{"formula": "PdAu4SnAs2", "sg": "Immm, #71", "xc": "PBEsol", "volume [Å³/atom]": 19}
{"formula": "(11-20)-oriented Pt2PdNi3 surface", "sg": "P3m1, #156", "case": "5.3 Å film", "xc": "HSE06", "remark": "doubtful: it includes the strain energy of another functional's geometry", "surface energy [J/m2]": 1.8}
{"formula": "(110)-oriented Pb4GeTe5 surface", "sg": "I4, #79", "case": "14.2 Å film", "xc": "HISS", "theoretical band gap [eV]": 1.7}
{"formula": "Mg3IrCu", "sg": "Cmcm, #63", "xc": "HSE06", "density of states within about 0.2 eV of the Fermi level [states/eV per atom]": 0.338}